N_O + H near the a-Al2O3/bixbyite-In2O3(001) interface, distance to interface 1: 0.1 Å, bixbyite In2O3 side
functional: HSE06 hybrid DFT
remark: one site in one model; the passivant doesn't stay bonded at the defect
net spin magnetic moment in charge state +4: 2 μ_B
largest local magnetic moment by Hirshfeld analysis, on O, charge state +4: 0.85 μ_B

carbon atom replacing selenium in a free-standing 1T-SnSe2 monolayer
functional: HSE06 hybrid DFT
remark: the same atoms are lower as another defect; such sites, shapes and spins missed their lab check
total magnetic moment (spin only) in charge state +2: 0.0 μ_B
shortest C–Se bond length, charge state +2: 1.97 Å
net Bader charge of C in the +2 charge state: -0.97 e
total magnetic moment (spin only) in charge state +1: 1 μ_B
shortest C–Se bond length, charge state +1: 1.85 Å
net Bader charge of C in the +1 charge state: -0.97 e

oxygen vacancy with 2 incorporated hydrogen atoms near the interface of amorphous HfO2 on amorphous In2O3, within non-crystalline In2O3, 2.4 Å from interface no. 1
functional: HSE06 hybrid DFT
remark: one site in one model
net spin magnetic moment in charge state +2: 0.00 μ_B

a Zn vacancy with added H near the interface of amorphous Al2O3 on amorphous InGaZn4O7, 2.4 Å into the amorphous InGaZn4O7 from interface 1
functional: HSE06 hybrid DFT
remark: one site in one model
net spin magnetic moment in charge state -1: 0.00 μ_B
nearest-neighbor distance of the H atom, to O, charge state -1: 0.971 Å
IAO atomic charge of H for the defect in charge state -1: 0.37 e

an O vacancy with added 2 F near the interface of amorphous SiO2 on amorphous InGaZnO4, 5.6 Å into the amorphous SiO2 from interface 1
functional: HSE06 hybrid DFT
remark: one site in one model; the defect moves or rebonds away from this site
net spin magnetic moment in charge state +2: 0.00 μ_B

H interstitial near the interfaces of a HfO2/SiO2/Si(001) gate stack, depth 6.5 Å in Si at interface 1 (top (001) Si face against SiO2), bonded to 2 Si in charge state +1 and to 1 Si in charge state -1
functional: HSE06 hybrid DFT
remark: one site in one model; its depth differs with its charge
net spin magnetic moment in charge state +1: 0.00 μ_B
nearest-neighbor distance of the H atom, to Si, charge state +1: 1.595 Å
IAO atomic charge of H for the defect in charge state +1: -0.13 e

oxygen vacancy with incorporated nitrogen near the interface between amorphous HfO2 and the amorphous In3GaZn2O8 beneath it, within non-crystalline In3GaZn2O8, 2.9 Å from interface no. 1
functional: HSE06 hybrid DFT
remark: one site in one model
net spin magnetic moment in charge state +2: 1 μ_B
nearest-neighbor distance of the N atom, to O, charge state +2: 1.356 Å
IAO atomic charge of N for the defect in charge state +2: -0.28 e
largest local magnetic moment by Hirshfeld analysis, on N, charge state +2: 0.68 μ_B

F atom occupying the N lattice site of a freestanding h-BN single layer
functional: HSE06 hybrid DFT
remark: such sites, shapes and spins missed their lab check
total magnetic moment (spin only) in charge state +2: 0.0 μ_B
shortest F–B bond length, charge state +2: 1.67 Å
net Bader charge of F in the +2 charge state: -0.86 e
total magnetic moment (spin only) in charge state +1: 1 μ_B
shortest F–B bond length, charge state +1: 1.36 Å
net Bader charge of F in the +1 charge state: -0.87 e

vacant O site near the interface of SiO2 on 4H-SiC (0001) and (000-1), 2.5 Å into amorphous SiO2 from interface 2 (C face, (000-1), of 4H-SiC), site bonded to 2 Si
functional: HSE06 hybrid DFT
remark: one site in one model
net spin magnetic moment in charge state -1: 1 μ_B
shortest Si···Si separation across the vacancy, charge state -1: 2.69 Å
largest local magnetic moment by Hirshfeld analysis, on Si, charge state -1: 0.30 μ_B

free-standing graphene with a single C vacancy, in a periodic sheet of 71 atoms
functional: rev-vdW-DF2 on r2SCAN+rVV10 geometries
net spin magnetic moment μs: 1.85 μ_B

oxygen vacancy with 2 incorporated fluorine atoms near the interface of amorphous Al2O3 on amorphous InGaZnO4, within non-crystalline InGaZnO4, 6.4 Å from interface no. 1
functional: HSE06 hybrid DFT
remark: one site in one model
net spin magnetic moment in charge state 0: 0.00 μ_B

Si vacancy near the interface of SiO2 on Si(001) under 1.5% biaxial tension, Si side of interface 1, 2.1 Å in, site bound to 4 Si
functional: HSE06 hybrid DFT
remark: one site in one model; the defect moves or rebonds away from this site
net spin magnetic moment in charge state +1: 1 μ_B
shortest Si···Si separation across the vacancy, charge state +1: 2.38 Å
largest local magnetic moment by Hirshfeld analysis, on Si, charge state +1: 0.53 μ_B

H-adatom–Mo-vacancy complex in a free-standing 2H-MoS2 monolayer
functional: HSE06 hybrid DFT
remark: such sites, shapes and spins missed their lab check
total magnetic moment (spin only) in charge state +1: 0.0 μ_B
shortest H–S bond length, charge state +1: 1.35 Å
vertical distance of H above the outermost atomic plane, charge +1: 1.15 Å
net Bader charge of H in the +1 charge state: 0.03 e
total magnetic moment (spin only) in charge state 0: 1 μ_B
shortest H–S bond length, charge state 0: 1.35 Å

I on Se's site in free-standing monolayer 1T-PtSe2
functional: HSE06 hybrid DFT
remark: such sites, shapes and spins missed their lab check
total magnetic moment (spin only) in charge state +1: 0.0 μ_B
shortest I–Pt bond length, charge state +1: 2.74 Å
net Bader charge of I in the +1 charge state: 0.07 e
total magnetic moment (spin only) in charge state 0: 1 μ_B
shortest I–Pt bond length, charge state 0: 2.72 Å
net Bader charge of I in the 0 charge state: -0.04 e

interstitial metal impurity, Na, in hydrogenated amorphous Si with 10 at.% H, for q = +1, averaged over cells with only the lowest-energy site of each counted
functional: r2SCAN meta-GGA
remark: a learned potential made the glass
total spin moment M_tot: 0 μ_B

extra Ti atom on the surface of free-standing puckered monolayer SnS
functional: HSE06 hybrid DFT
remark: the same atoms are lower as another defect; such sites, shapes and spins missed their lab check
total magnetic moment (spin only) in charge state +2: 2 μ_B
shortest Ti–S bond length, charge state +2: 2.41 Å
vertical distance of Ti above the outermost atomic plane, charge +2: 0.67 Å
net Bader charge of Ti in the +2 charge state: 1.29 e
total magnetic moment (spin only) in charge state +1: 1 μ_B
shortest Ti–S bond length, charge state +1: 2.24 Å

Cl_N in free-standing monolayer β-ZrNCl
functional: HSE06 hybrid DFT
remark: the same atoms are lower as another defect; such sites, shapes and spins missed their lab check
total magnetic moment (spin only) in charge state +2: 0.0 μ_B
total magnetic moment (spin only) in charge state +1: 1 μ_B
total magnetic moment (spin only) in charge state 0: 0.0 μ_B

V_O–H complex near the Si(001)/HfO2 interface, 0.3 Å into the amorphous HfO2 from interface 1, the upper (001) face of Si against HfO2
functional: HSE06 hybrid DFT
remark: one site in one model; the passivant doesn't stay bonded at the defect; the defect moves or rebonds away from this site
net spin magnetic moment in charge state +2: 1 μ_B
nearest-neighbor distance of the H atom, to O, charge state +2: 0.972 Å
IAO atomic charge of H for the defect in charge state +2: 0.39 e
largest local magnetic moment by Hirshfeld analysis, on Si, charge state +2: 0.13 μ_B

oxygen vacancy with incorporated sulfur near the interface between amorphous HfO2 and the amorphous InGa3Zn2O8 beneath it, within non-crystalline HfO2, 0.2 Å from interface no. 1
functional: HSE06 hybrid DFT
remark: one site in one model; its depth differs with its charge
net spin magnetic moment in charge state +3: 1 μ_B
nearest-neighbor distance of the S atom, to O, charge state +3: 1.539 Å
IAO atomic charge of S for the defect in charge state +3: 0.54 e
largest local magnetic moment by Hirshfeld analysis, on S, charge state +3: 0.58 μ_B

interstitial oxygen within the layer of free-standing single-layer 2H-MoTe2
functional: HSE06 hybrid DFT
remark: such sites, shapes and spins missed their lab check
total magnetic moment (spin only) in charge state -1: 1 μ_B
shortest O–Mo bond length, charge state -1: 2.09 Å
net Bader charge of O in the -1 charge state: -1.20 e

interstitial Ni inside the layer in free-standing monolayer 2H-WSe2
functional: HSE06 hybrid DFT
remark: the same atoms are lower as another defect; such sites, shapes and spins missed their lab check
total magnetic moment (spin only) in charge state 0: 0.0 μ_B
shortest Ni–Se bond length, charge state 0: 2.24 Å
net Bader charge of Ni in the 0 charge state: -0.21 e
total magnetic moment (spin only) in charge state -1: 1 μ_B
shortest Ni–Se bond length, charge state -1: 2.23 Å
net Bader charge of Ni in the -1 charge state: -0.17 e

Ga dangling bond (backed by three N) with Ge in place of the Ga near the interface of SiO2 on the polar faces of GaN, depth 0.7 Å in the GaN, Ga-polar (0001) face against SiO2, interface 1
functional: HSE06 hybrid DFT
remark: one site in one model
net spin magnetic moment in charge state 0: 0.00 μ_B
nearest-neighbor distance of the Ge atom, to N, charge state 0: 1.993 Å
IAO atomic charge of Ge for the defect in charge state 0: 0.68 e

Ga dangling bond (backed by three As) with Si in place of the Ga near the interface of Al2O3 on In0.5Ga0.5As(110), 0.8 Å deep in In0.5Ga0.5As from interface 2, the bottom (110) face of In0.5Ga0.5As in contact with Al2O3
functional: HSE06 hybrid DFT
remark: one site in one model
net spin magnetic moment in charge state 0: 0.00 μ_B
nearest-neighbor distance of the Si atom, to As, charge state 0: 2.442 Å
IAO atomic charge of Si for the defect in charge state 0: 0.02 e

O-vacancy defect near the Al2O3–4H-SiC(0001) interface, 4.3 Å into amorphous Al2O3 from interface 2 (C face, (000-1), of 4H-SiC), site bonded to 3 Al
functional: HSE06 hybrid DFT
remark: one site in one model
net spin magnetic moment in charge state +2: 0.00 μ_B
shortest Al···Al separation across the vacancy, charge state +2: 3.26 Å

Cl on S's site in free-standing monolayer PdS2 (pentagonal)
functional: HSE06 hybrid DFT
remark: such sites, shapes and spins missed their lab check
total magnetic moment (spin only) in charge state -1: 0.0 μ_B
shortest Cl–Pd bond length, charge state -1: 2.38 Å
net Bader charge of Cl in the -1 charge state: -0.45 e

O vacancy near the interface of monoclinic-phase HfO2(001) on an amorphous SiO2 layer, 2.5 Å into the monoclinic HfO2 layer from interface 1, 4-fold coordinated by Hf
functional: HSE06 hybrid DFT
remark: one site in one model
net spin magnetic moment in charge state -2: 0.00 μ_B
shortest Hf···Hf separation across the vacancy, charge state -2: 3.11 Å

extra O atom on the surface of free-standing puckered monolayer SnSe
functional: HSE06 hybrid DFT
remark: the same atoms are lower as another defect; such sites, shapes and spins missed their lab check
total magnetic moment (spin only) in charge state +2: 0.0 μ_B
shortest O–Sn bond length, charge state +2: 1.93 Å
vertical distance of O above the outermost atomic plane, charge +2: 0.17 Å
net Bader charge of O in the +2 charge state: -1.28 e
total magnetic moment (spin only) in charge state 0: 0.0 μ_B
shortest O–Sn bond length, charge state 0: 1.92 Å

O vacancy near the interface of a SiO2 layer on top of Si3N4, at a depth of 5.2 Å in amorphous SiO2 from interface 2, 2-fold coordinated by Si
functional: HSE06 hybrid DFT
remark: one site in one model
net spin magnetic moment in charge state +1: 1 μ_B
shortest Si···Si separation across the vacancy, charge state +1: 4.16 Å
largest local magnetic moment by Hirshfeld analysis, on Si, charge state +1: 0.65 μ_B

O vacancy close to the Ge(001)/GeO2 interface, at a depth of 3.5 Å in amorphous GeO2 from interface 2, 2-fold coordinated by Ge
functional: HSE06 hybrid DFT
remark: one site in one model
net spin magnetic moment in charge state -2: 0.00 μ_B
shortest Ge···Ge separation across the vacancy, charge state -2: 3.61 Å

oxygen vacancy with incorporated chlorine near the interface between amorphous Al2O3 and the amorphous In3GaZn2O8 beneath it, within non-crystalline In3GaZn2O8, 0.4 Å from interface no. 1
functional: HSE06 hybrid DFT
remark: one site in one model
net spin magnetic moment in charge state +1: 0.00 μ_B
nearest-neighbor distance of the Cl atom, to Zn, charge state +1: 2.458 Å
IAO atomic charge of Cl for the defect in charge state +1: -0.34 e

one F atom on free-standing graphene with a single C vacancy, at the transition state for passing through
functional: rev-vdW-DF2 on r2SCAN+rVV10 geometries
net spin magnetic moment μs: 1 μ_B

substitutional N at one Se site next to a vacant Se site in the same Se plane of freestanding single-layer 2H-MoSe2
functional: HSE06 hybrid DFT
remark: the spin is unsure; may be a broken-symmetry spin state; such sites, shapes and spins missed their lab check
total magnetic moment (spin only) in charge state +1: 0.0 μ_B